{"compound": "monoclinic HfO2", "space_group": "P21/c", "system": "C on O's site next to Sn on Hf's site, on the O site with 3 Hf neighbours at a mean 2.08 Å, net spin 0 μB at charge +2 and 1 μB at charge +1, in a metastable form at charge +1", "method": "r2SCAN meta-GGA", "remark": "it has rearranged away from the named sites; one charge is never the lowest (negative U); the host also self-traps holes; from an extrapolated curve; such barriers missed their lab check, and real ones can be far lower", "Marcus-theory energy barrier to hole capture, initial charge +1 [eV]": 2.08}
{"compound": "Si2N2O", "space_group": "Cmc21", "system": "C on N's site next to a vacancy of N, charge +2, atom: N with 4 Si at 1.79 to 2.04 Å, 4.5 Å from the defect", "method": "r2SCAN meta-GGA", "ground-state Bader charge of N [e]": -2.31, "Δq_Bader(N) relative to the pristine bulk [e]": 0.00}
{"compound": "amorphous indium zinc oxide with an atomic In:Zn ratio of 1:2", "system": "Zn atom (bonded to 4 O; to 5 O without the defect; 2.59 Å from the defect) at interstitial H (charge -1; as a hydroxyl; nearest metals Zn at 2.5 Å, Zn at 2.6 Å, Zn at 2.7 Å, Zn at 2.8 Å and Zn at 2.9 Å)", "method": "LAK on r2SCAN geometries", "remark": "such values missed their lab check; a learned potential made the glass; it may ionize in a larger cell; metals trap two of the electrons, and in HSE06 such forms are almost never as stable as charge +1; includes a lasting rearrangement of the glass", "⁶⁷Zn NMR quadrupolar coupling parameter C_Q [MHz]": 22.6}
{"compound": "trimethylsilylated α-cristobalite SiO2(101) (2.4 OSiMe3/nm², 2.4 OH/nm²)", "system": "Si atom (in a molecule with no bond to the surface; bonded to 3 O and C) of intact adsorbed SiPh(OMe)3, areal coverage of 0.61 per square nanometer", "method": "HSE06 ΔSCF on r2SCAN+rVV10 geometries", "remark": "not checked against measurements; one of several forms of this termination", "silicon 2p3/2 core-level binding-energy shift relative to Si bonded to 3 O and C in gaseous C6H5Si(OCH3)3 [eV]": -0.14}